First-principles data

- Si-I, complex of a substitutional Zn dopant and C in an interstitial position (Zn(Si)–C(i)), charge -1, spin 1/2, about C2v symmetry, nucleus: Si with 4 Si at 2.36 to 2.37 Å, 4.99 Å from the atom with the most spin, mean of 4 alike: HSE06 hybrid DFT (remark: a lower, rearranged state exists; the isotropic part lacks core polarization) ²⁹Si Fermi contact term -8.15 MHz, anisotropic part b of the silicon-29 hyperfine interaction (where A∥ = a + 2b) -0.21 MHz
- 4H-SiC, complex of C on the Si site and a Si vacancy (C(Si)–V(Si)), 4H polytype, charge -2, spin 1, on the hexagonal site of Si and the quasi-cubic site of Si, about C1 symmetry, nucleus: Si with 4 C at 1.87 to 1.91 Å, 1.89 Å from the atom with the most spin, mean of 2 alike: r2SCAN on HSE06 geometries (remark: the isotropic part lacks core polarization) ²⁹Si Fermi contact term 18.3 MHz, anisotropic part b of the silicon-29 hyperfine interaction (where A∥ = a + 2b) 0.46 MHz
- Si2N2O (space group Cmc21), Cu substituting for Si (Cu(Si)), charge -1, spin 1, about C1 symmetry, nucleus: Si with 1 O at 1.63 Å and 3 N at 1.69 to 1.74 Å, 3.14 Å from the atom with the most spin: DD-PBE0 on HSE06 geometries (remark: the isotropic part lacks core polarization) ²⁹Si Fermi contact term 6.63 MHz, anisotropic part b of the silicon-29 hyperfine interaction (where A∥ = a + 2b) -0.68 MHz
- alpha-quartz SiO2 (space group P3221), N on O's site, charge +1, spin 1, about C1 symmetry, nucleus: Si with 3 O at 1.58 to 1.59 Å and 1 N at 1.80 Å, 1.8 Å from the atom with the most spin: DD-PBE0 on HSE06 geometries (remark: HSE06, which gave the structure, may spread the hole too far; the isotropic part lacks core polarization) ²⁹Si Fermi contact term 24.4 MHz, anisotropic part b of the silicon-29 hyperfine interaction (where A∥ = a + 2b) -0.67 MHz
- β-Si3N4 (space group P63/m), interstitial H next to interstitial H, charge -1, spin 1/2, about Cs symmetry, nucleus: Si with 4 N at 1.70 to 1.74 Å, 3.13 Å from the atom with the most spin: r2SCAN on HSE06 geometries (remark: this charge is never the stable one; the isotropic part lacks core polarization) ²⁹Si Fermi contact term -121 MHz, anisotropic part b of the silicon-29 hyperfine interaction (where A∥ = a + 2b) -6.51 MHz